C8H18N2O12Se2V2 (space group P-1) by r2SCAN+U+rVV10 → shear modulus 8.3 GPa, Young's modulus 22.4 GPa, Poisson ratio 0.35, density 2.26 g/cm³, hydrostatic bulk modulus 21.8 GPa, universal anisotropy index 6.1
InCrF₄ (space group C2/c) by r2SCAN+U → shear modulus 24.1 GPa, Young's modulus 59.9 GPa, Poisson ratio 0.24, density 4.70 g/cm³, hydrostatic bulk modulus 38.7 GPa, universal anisotropy index 2.9
Ba2Cu2O5 (space group Pna21) by r²SCAN → shear modulus 19.1 GPa, Young's modulus 50.1 GPa, Poisson ratio 0.31, density 5.26 g/cm³, hydrostatic bulk modulus 37.2 GPa, universal anisotropy index 1.6
CuCrF₆ (space group R3̄) by r2SCAN+U → shear modulus 49.1 GPa, Young's modulus 114 GPa, Poisson ratio 0.16, density 4.31 g/cm³, hydrostatic bulk modulus 51.9 GPa, universal anisotropy index 2.3
Zr₇O₈N₄ (space group P1) by r²SCAN → shear modulus 88.7 GPa, Young's modulus 234 GPa, Poisson ratio 0.32, density 5.87 g/cm³, hydrostatic bulk modulus 216 GPa, universal anisotropy index 0.37
MgZrRhIr (space group F4̄3m) by r²SCAN → shear modulus 82.2 GPa, Young's modulus 214 GPa, Poisson ratio 0.30, density 10.5 g/cm³, hydrostatic bulk modulus 178 GPa, universal anisotropy index 0.06
MnPd₉Zn₂ (space group P4/mmm) by r²SCAN → shear modulus 44.7 GPa, Young's modulus 123 GPa, Poisson ratio 0.38, density 10.8 g/cm³, hydrostatic bulk modulus 167 GPa, universal anisotropy index 1.7
Gd₃ScO₆ (space group R3̄) by r²SCAN → shear modulus 61.6 GPa, Young's modulus 162 GPa, Poisson ratio 0.32, density 6.93 g/cm³, hydrostatic bulk modulus 149 GPa, universal anisotropy index 0.31
Sc₂Pt₂SbAs (space group Pm) by r²SCAN → shear modulus 54.6 GPa, Young's modulus 143 GPa, Poisson ratio 0.31, density 9.22 g/cm³, hydrostatic bulk modulus 126 GPa, universal anisotropy index 0.23
Ta₄Ir₅Al (space group Pmmm) by r²SCAN → shear modulus 111 GPa, Young's modulus 294 GPa, Poisson ratio 0.33, density 18.3 g/cm³, hydrostatic bulk modulus 285 GPa, universal anisotropy index 0.50
Cu₃MnTe₂S₂ (space group Cmm2) by r²SCAN → shear modulus 18.7 GPa, Young's modulus 47.8 GPa, Poisson ratio 0.28, density 5.26 g/cm³, hydrostatic bulk modulus 34.5 GPa, universal anisotropy index 0.31
BiFe2SnO6 (space group P1) by r2SCAN+U → shear modulus 56.8 GPa, Young's modulus 151 GPa, Poisson ratio 0.33, density 7.23 g/cm³, hydrostatic bulk modulus 145 GPa, universal anisotropy index 0.33
Zr₃FeIr₂Ga₂Al (space group Cm) by r²SCAN → shear modulus 82.5 GPa, Young's modulus 211 GPa, Poisson ratio 0.28, density 9.67 g/cm³, hydrostatic bulk modulus 158 GPa, universal anisotropy index 0.16
NbFe2B4 (space group Immm) by r²SCAN → shear modulus 196 GPa, Young's modulus 464 GPa, Poisson ratio 0.18, density 6.77 g/cm³, hydrostatic bulk modulus 242 GPa, universal anisotropy index 0.09
Sr4LaO(BO3)3 (space group Cm) by r²SCAN → shear modulus 32.6 GPa, Young's modulus 87.4 GPa, Poisson ratio 0.34, density 4.31 g/cm³, hydrostatic bulk modulus 91.4 GPa, universal anisotropy index 0.40
BiMnS2Cl (space group Pnma) by r²SCAN → shear modulus 25.0 GPa, Young's modulus 62.4 GPa, Poisson ratio 0.25, density 5.34 g/cm³, hydrostatic bulk modulus 40.3 GPa, universal anisotropy index 0.22